Formula	Symmetry	Method	Result
CaTa2Al4	I4/mmm	r2SCAN meta-GGA	ħω_p 4.03 eV; root-mean-square Fermi velocity 4.68 ×10⁵ m/s; figure of merit ρ$_{0λ}$ 15.7 ×10⁻¹⁶ Ω m²; minimum plasma energy ħω_p 3.59 eV; ω$_p$,max 4.80 eV; ρλ product along the best axis 11.1 ×10⁻¹⁶ Ω m²
tetragonal Cu$_2$GaSnTe$_4$	I$\bar{4}$2m, tetragonal	r2SCAN+rVV10	ħω_p 2.34 eV; root-mean-square Fermi velocity 4.34 ×10⁵ m/s; figure of merit ρ$_{0λ}$ 40.5 ×10⁻¹⁶ Ω m²; minimum plasma energy ħω_p 0.95 eV; ω$_p$,max 2.78 eV; ρλ product along the best axis 29.2 ×10⁻¹⁶ Ω m²
Y6SbTe5	C2/m	r2SCAN+rVV10	ħω_p 4.47 eV; root-mean-square Fermi velocity 6.64 ×10⁵ m/s; figure of merit ρ$_{0λ}$ 17.2 ×10⁻¹⁶ Ω m²; minimum plasma energy ħω_p 4.24 eV; ω$_p$,max 4.66 eV; ρλ product along the best axis 16.2 ×10⁻¹⁶ Ω m²
tetragonal Ni$_9$Zn$_2$Al	P4/mmm, tetragonal	r2SCAN meta-GGA	ħω_p 4.67 eV; root-mean-square Fermi velocity 3.71 ×10⁵ m/s; figure of merit ρ$_{0λ}$ 10.3 ×10⁻¹⁶ Ω m²; minimum plasma energy ħω_p 4.32 eV; ω$_p$,max 4.83 eV; ρλ product along the best axis 9.56 ×10⁻¹⁶ Ω m²
YCu2F6	C2/m	r2SCAN+U	ħω_p 0.96 eV; root-mean-square Fermi velocity 1.11 ×10⁵ m/s; figure of merit ρ$_{0λ}$ 59.4 ×10⁻¹⁶ Ω m²; minimum plasma energy ħω_p 0.17 eV; ω$_p$,max 1.64 eV; ρλ product along the best axis 20.4 ×10⁻¹⁶ Ω m²
monoclinic InIrO$_4$	P2$_1$/c, monoclinic	r2SCAN meta-GGA	ħω_p 1.14 eV; root-mean-square Fermi velocity 1.92 ×10⁵ m/s; figure of merit ρ$_{0λ}$ 78.2 ×10⁻¹⁶ Ω m²; minimum plasma energy ħω_p 0.75 eV; ω$_p$,max 1.45 eV; ρλ product along the best axis 53.9 ×10⁻¹⁶ Ω m²
cubic CoSe$_2$	-	r2SCAN meta-GGA	ħω_p 2.51 eV; root-mean-square Fermi velocity 3.94 ×10⁵ m/s; figure of merit ρ$_{0λ}$ 33.6 ×10⁻¹⁶ Ω m²; spin polarization P of the electric current 100 %
orthorhombic BaRuZn$_3$	Imma, orthorhombic	r2SCAN meta-GGA	ħω_p 2.85 eV; root-mean-square Fermi velocity 4.58 ×10⁵ m/s; figure of merit ρ$_{0λ}$ 29.6 ×10⁻¹⁶ Ω m²; minimum plasma energy ħω_p 2.55 eV; ω$_p$,max 3.08 eV; ρλ product along the best axis 25.0 ×10⁻¹⁶ Ω m²
Sr2Mg4Ag3Zn	P-4m2	r2SCAN meta-GGA	ħω_p 4.94 eV; root-mean-square Fermi velocity 6.80 ×10⁵ m/s; figure of merit ρ$_{0λ}$ 14.9 ×10⁻¹⁶ Ω m²; minimum plasma energy ħω_p 4.11 eV; ω$_p$,max 5.31 eV; ρλ product along the best axis 13.0 ×10⁻¹⁶ Ω m²
rhombohedral Ca$_4$Ag$_2$Ge	R$\bar{3}$m, rhombohedral	r2SCAN meta-GGA	ħω_p 3.22 eV; root-mean-square Fermi velocity 6.41 ×10⁵ m/s; figure of merit ρ$_{0λ}$ 31.4 ×10⁻¹⁶ Ω m²; minimum plasma energy ħω_p 3.13 eV; ω$_p$,max 3.40 eV; ρλ product along the best axis 29.0 ×10⁻¹⁶ Ω m²
YTi2Si4	Immm	r2SCAN meta-GGA	ħω_p 3.17 eV; root-mean-square Fermi velocity 3.66 ×10⁵ m/s; figure of merit ρ$_{0λ}$ 20.0 ×10⁻¹⁶ Ω m²; minimum plasma energy ħω_p 2.76 eV; ω$_p$,max 3.68 eV; ρλ product along the best axis 15.4 ×10⁻¹⁶ Ω m²
orthorhombic La$_2$AlSe	Cmcm, orthorhombic	r2SCAN+rVV10	ħω_p 2.51 eV; root-mean-square Fermi velocity 3.55 ×10⁵ m/s; figure of merit ρ$_{0λ}$ 29.7 ×10⁻¹⁶ Ω m²; minimum plasma energy ħω_p 1.83 eV; ω$_p$,max 3.27 eV; ρλ product along the best axis 18.6 ×10⁻¹⁶ Ω m²